Computed values

* Zn₂FeSbO₆ [R3]: HSE06 hybrid DFT electronic permittivity 4.48, refractive index 2.12, birefringence 0.031, reflectance below the gap 0.128, electronic polarisability 13.6 Å³ per formula unit
* fluorite-type AuIn₂: PBEsol+SOC phonon energy below which half of the resistivity at 77 K lies 7.7 meV
* SrSnS3 [Cmcm], at 300 K: r2SCAN meta-GGA frequency below which heat is carried in 100 nm grains (50%) 68 cm-1, frequency below which heat is carried in 100 nm grains (90%) 162 cm-1
* MnCo₅Al₄ [P4/mmm]: DFT (PBEsol) phonon-limited resistivity at 300 K 12 μΩ cm
* CrP₃O₉ [C2/c]: r2SCAN+U net magnetic moment 0.0 μB/atom
* BaGaSnH [P3m1]: r2SCAN meta-GGA non-polar reference's energy above the crystal 120 meV/atom
* BaAl₂Te₂Se₂ [Cccm], evaluated at temperature T = 300 K: r2SCAN+rVV10 lattice thermal conductivity within one 100 nm grain (a) 1.8 W/(m K), lattice thermal conductivity within one 100 nm grain (b) 0.86 W/(m K), lattice thermal conductivity within one 100 nm grain (c) 0.75 W/(m K)
* melilite-type Ba₂ZnGe₂O₇, evaluated at temperature T = 300 K: r2SCAN meta-GGA lattice thermal conductivity 2.3 W/(m K), isotopically pure lattice thermal conductivity 2.3 W/(m K), lattice thermal conductivity in 100 nm grains 1.6 W/(m K), lattice thermal diffusivity 1.1 mm²/s, isochoric heat capacity 2.00 MJ/(m³ K), heat capacity weighted anharmonic linewidth percent of frequency 3.1
* Ba₂GeTe₂Se₂ [P2₁/m], conduction electrons: r2SCAN+SOC (remark: The undoped crystal's own electrons and holes change the coefficient by 10 μV/K or more up to 10¹⁸ per cm³ at 900 K, and the second set's often at heavier doping and lower temperature too. Those values hang on the gap, and on giving electrons and holes the same relaxation time. r2SCAN usually makes a gap too narrow. HSE06 gives these bands a gap of 1.42 eV) Seebeck coefficient at 600 K (doping 1e+18 per cm³) -598 μV/K, Seebeck coefficient at 600 K (doping 1e+19 per cm³) -400 μV/K, Seebeck coefficient at 600 K (doping 1e+20 per cm³) -204 μV/K, Seebeck coefficient at 600 K (doping 1e+21 per cm³) -56 μV/K
* In3AsS3 [Cm]: r2SCAN meta-GGA powder d 26.7 pm/V, largest d with pump and harmonic polarised alike 42.8 pm/V, Miller ratio 0.149 pm/V
* Na₄SnS₄ [P-42₁c]: r2SCAN meta-GGA highest phonon frequency 369 cm-1, highest longitudinal phonon frequency at gamma 369 cm-1, mean phonon frequency 178 cm-1, Debye temperature of the mean phonon frequency 341 K, widest phonon gap 67 cm-1, zero point energy 33.0 meV/atom
* vacancy-ordered double perovskite Cs₂TeBr₆: r2SCAN and r2SCAN+rVV10 electronic permittivity 3.96, ionic permittivity 3.23, refractive index 1.99, birefringence 0.000, reflectance below the gap 0.110, electronic polarisability 38.1 Å³ per formula unit